Computed values

compound & symmetry & system & functional & remark & result \\
\hline
gas-phase dissociation LaCl2(OSiMe3)⁻ → LaCl(OSiMe3) + Cl⁻ & - & - & ωB97M-V//ωB97X-D3(BJ) & not checked against measurements & dissociation energy at 0 K 2.85 eV \\
amorphous gallium-zinc oxide (2:1 Ga:Zn) & - & Ga atom (bonded to 4 O; 2.45 Å from the defect) at an O vacancy (charge +2; the missing O was bonded to 2 Ga and 2 Zn; nearest metals Ga at 2.2 Å, Zn at 2.4 Å, Ga at 2.4 Å, Zn at 2.7 Å and Zn at 2.8 Å) & HSE06 on r2SCAN geometries & such values missed their lab check; a learned potential made the glass; the sign means little, as η is near 1 & quadrupole coupling C_Q of ⁷¹Ga -37.4 MHz \\
α-phase AlF3(11-20) & - & reaction Al(HCOO)* + F* + HCOOH(g) → Al(HCOO)2* + HF(g) at a top Al atom (originally bonded to 5 F), periodic surface cell, 1.39 nm² in area & rev-vdW-DF2//r2SCAN+rVV10 & not checked against measurements & reaction energy of the ligand's uptake -0.95 eV \\
diamond-cubic Ge & - & nearest-neighbor S_Ge–v_Ge pair, at the measured lattice, charge -1, spin 1/2, about Cs symmetry, nucleus: Ge with 4 Ge at 2.45 to 2.49 Å, 4.33 Å from the atom with the most spin, mean of 2 alike & r2SCAN on HSE06 geometries & probably depends on the cell's size; sensitive to the k-mesh & net spin on the atom (in its Voronoi cell) 0.036 electrons \\
the (44-83) twin boundary in WC-type TaN & - & - & r²SCAN & not checked against measurements; a lower structure may exist & grain boundary energy 2.963 J/m²; excess volume per area 0.60 Å \\
HfO2 & Pca21 & W on Hf's site, net spin 2 μB at charge -2 and 1 μB at charge -3 & HSE06 & one charge is never the lowest (negative U); such values missed their lab check & relaxation energy (charge -2, from the geometry of charge -3) 1.26 eV; Huang Rhys factor (charge -2, from the geometry of charge -3) 57; effective phonon energy (charge -2, along the -2/-3 configuration coordinate) 18 meV; relaxation energy (charge -3, from the geometry of charge -2) 1.21 eV; Huang Rhys factor (charge -3, from the geometry of charge -2) 60; effective phonon energy (charge -3, along the -2/-3 configuration coordinate) 16 meV \\
BN & F-43m & nearest-neighbor C_B–S_N pair, lowest-energy structure taken separately for each charge & DD-r2SCAN & the pair may not be bound; not checked against measurements & relaxation volume (charge +2, Fermi level at the valence band top) 8.3 Å³; relaxation volume (charge +2, Fermi level at the conduction band bottom) 9.6 Å³; slope of the formation energy with tensile biaxial strain in the (001) plane (charge +2, Fermi level at the valence band top) -335 meV/%; slope of the formation energy with tensile strain under uniaxial stress along [110] (charge +2, Fermi level at the valence band top) -169 meV/% \\
MgF2(110) surface & - & reaction Mg* + F* + CF3COOH(g) → Mg(CF3COO)* + HF(g) at a top Mg atom (originally bonded to 5 F), periodic surface cell, 1.58 nm² in area & rev-vdW-DF2//r2SCAN+rVV10 & not checked against measurements & reaction energy of the ligand's uptake -0.35 eV \\
ordered Mg0.75Cd0.25Te & P-43m & point defect Re_Cd, alloy with ordered site occupancies & DD-RSH-CAM & - & distance from the Re atom to its nearest neighbour, Te (charge +2) 2.61 Å; displacement of the Re atom from the lattice site (charge +2) 0.08 Å; distance from the Re atom to its nearest neighbour, Te (charge 0) 2.79 Å; displacement of the Re atom from the lattice site (charge 0) 0.00 Å \\
interstitial Ru in a-SiCN:H with 21 at.% H & - & averaged over the lowest-energy site in each cell & r²SCAN & not checked against measurements; the glass is a bond-switching model; charge or spin leaves the guest in some cells; the guest binds to a flaw of the glass in some cells; inside a band & transition level above valence band (+3/+2) -1.07 eV \\
Ga dangling bond (backed by three N) with added NH2 near the interface of HfO2 on GaN(0001) & - & d = 0.7 Å into GaN, interface 1: Ga-polar GaN(0001)/HfO2 & HISS & one site in one model; the site was built around H, so may be tight; a lower structure may be missing; the passivant also bonds to other atoms; its depth differs with its charge; not checked against measurements & binding energy (positive if bound) relative to a free NH2 radical (charge 0 before and after) 4.39 eV; binding energy (positive if bound) relative to a free NH2 radical (Fermi level at the VBM of GaN) 3.32 eV; binding energy (positive if bound) relative to a free NH2 radical (Fermi level at mid-gap of GaN) 3.07 eV; binding energy (positive if bound) relative to a free NH2 radical (Fermi level at the CBM of GaN) 4.18 eV \\
the reaction TiF4* + SiCl3* → TiF3* + SiCl3F* on Si/Ti-terminated Ti5Si3(0001) & - & - & harmonic transition-state theory on rev-vdW-DF2 & this method missed its lab check on barriers; the program warned about an electronic state; the barrier may be too low, as DFT didn't follow the whole path; a much lower path may exist & log10 of the forward rate constant in s⁻¹ (200 °C, per site at unit coverages) -3.3; log10 of the forward rate constant in s⁻¹ (300 °C, per site at unit coverages) -0.5; log10 of the forward rate constant in s⁻¹ (400 °C, per site at unit coverages) 1.6; log10 of the backward rate constant in s⁻¹ (300 °C, per site at unit coverages) 3.3 \\